First-principles data

HSE06 gives a neutral Ge vacancy defect (site 6 of 7) in ordered Sn$_{0.125}$Ge$_{0.875}$Se$_{0.125}$Te$_{0.875}$ (P1) (32-atom cell, chemical potentials of the pure elements) (remark: doubtful: it includes the strain energy of another functional's geometry) a defect formation energy of 0.24 eV.
HSE06 predicts that a neutral Ag vacancy defect (next to 4 Ag and 6 Al) in YAg$_5$Al$_7$ (C2) (26-atom cell, chemical potentials of the pure elements) (remark: doubtful: it includes the strain energy of another functional's geometry) has a defect formation energy of 0.69 eV.
LDA predicts that a neutral S vacancy defect (4-fold site) in bismuth sulfide (Bi$_2$S$_3$) (P$\bar{1}$) (supercell of 30 atoms, under sulfur-rich conditions) (remark: doubtful: it includes the strain energy of another functional's geometry) has a defect formation energy of 1.80 eV.
optB86b-vdW gives a neutral Ni vacancy defect (site 1 of 3) in MoNi$_7$ (P$\bar{6}$m2) (supercell of 24 atoms, under molybdenum-rich conditions) (remark: doubtful: it includes the strain energy of another functional's geometry) a defect formation energy of 1.42 eV.
r²SCAN predicts that a neutral Se vacancy defect (site 5 of 5) in ordered Hg$_{0.375}$Zn$_{0.625}$S$_{0.375}$Se$_{0.625}$ (P3m1) (48-atom cell, chemical potentials of the pure elements) has a defect formation energy of 3.81 eV.
r²SCAN gives a neutral Mg interstitial in RbMgIrCl$_6$ (P312) (27-atom cell, chemical potentials of the pure elements) a defect formation energy of -0.77 eV.
LDA gives a neutral Zr vacancy defect (site 1 of 2) in ordered Hf$_{0.25}$Zr$_{0.75}$N (P$\bar{6}$m2) (32-atom cell, chemical potentials of the pure elements) (remark: doubtful: it includes the strain energy of another functional's geometry) a defect formation energy of 5.18 eV.
r2SCAN+D3(BJ)-ATM predicts that a neutral Ga-on-Hf antisite in Hf$_3$Zr$_7$Ga$_3$Sb$_3$ (P$\bar{6}$2m) (32-atom cell, chemical potentials of the pure elements) has a defect formation energy of 1.66 eV.
HSE06 predicts that a neutral Co vacancy defect in ScIrCoB$_2$ (I$\bar{4}$m2) (25-atom cell, chemical potentials of the pure elements) (remark: doubtful: it includes the strain energy of another functional's geometry) has a defect formation energy of 1.94 eV.
LDA gives a neutral Al interstitial in AlBP$_2$ (Pmn2$_1$) (32-atom cell, chemical potentials of the pure elements) (remark: doubtful: it includes the strain energy of another functional's geometry) a defect formation energy of 1.43 eV.
r²SCAN predicts that a neutral Zr-on-vanadium antisite in VZrCN (R$\bar{3}$m) (32-atom cell, chemical potentials of the pure elements) has a defect formation energy of -1.68 eV.
r2SCAN+D3(BJ)+SOC predicts that a neutral Nb-on-W antisite (site 2 of 3) in NbW$_7$ (R$\bar{3}$m) (supercell of 32 atoms, under niobium-rich conditions) (remark: doubtful: it includes the strain energy of another functional's geometry) has a defect formation energy of -0.25 eV.
r²SCAN predicts that a neutral Ti vacancy defect (next to 10 Ge) in Ti$_4$GaGe$_7$ (C2) (48-atom cell, chemical potentials of the pure elements) has a defect formation energy of 2.88 eV.
HSE06 predicts that a neutral Cd-on-Hg antisite (site 1 of 2) in CdHgZnSe$_3$ (P1) (24-atom cell, chemical potentials of the pure elements) (remark: doubtful: it includes the strain energy of another functional's geometry) has a defect formation energy of -0.92 eV.
PBEsol gives a neutral Rb vacancy defect in FrRb$_2$Ag$_3$As$_2$ (R$\bar{3}$m) (32-atom cell, chemical potentials of the pure elements) a defect formation energy of 1.91 eV.
PBEsol predicts that a neutral Y-on-Os antisite in Ra2YOsO6 (I4/mmm) (40-atom cell, from the pure elements) (remark: not the ground state) has a defect formation energy of -3.73 eV.
PBEsol gives a neutral O vacancy (site 1 of 3) in DyAl3B4O12 (R32) (40-atom cell, from the pure elements) a defect formation energy of 6.57 eV.
optB88-vdW gives a neutral Al vacancy defect in YAlGe (I4/mmm) (30-atom cell, chemical potentials of the pure elements) (remark: doubtful: it includes the strain energy of another functional's geometry) a defect formation energy of 0.14 eV.
r2SCAN+D3(BJ)-ATM predicts that a neutral Al vacancy defect in ordered YIn$_{0.5}$Al$_{0.5}$N$_2$ (Pm) (32-atom cell, chemical potentials of the pure elements) has a defect formation energy of 7.88 eV.
PET-MAD-S 1.6 (machine-learned potential) gives a neutral Ti-on-Nb antisite in TiNbC (R$\bar{3}$m) (24-atom cell, chemical potentials of the pure elements) a defect formation energy of -0.27 eV.
PET-OMat-S (machine-learned potential) predicts that a neutral Fe-on-Ti antisite (site 2 of 2) in Ti$_3$FePd$_{12}$ (P$\bar{6}$m2) (48-atom cell, chemical potentials of the pure elements) has a defect formation energy of 2.21 eV.
PBEsol gives a neutral Bi-on-Sc antisite (4-fold site) in Sc4BiS2 (P21/m) (28-atom cell, from the pure elements) a defect formation energy of 3.57 eV.
PET-OMat-S (machine-learned potential) predicts that a neutral Pt vacancy (site 2 of 3) in Ti5Pt5Ge3Si2 (Imm2) (30-atom cell, from the pure elements) has a defect formation energy of 3.26 eV.
r²SCAN predicts that a neutral Y interstitial in YNbSn (P4/nmm) (24-atom cell, from the pure elements) has a defect formation energy of 3.59 eV.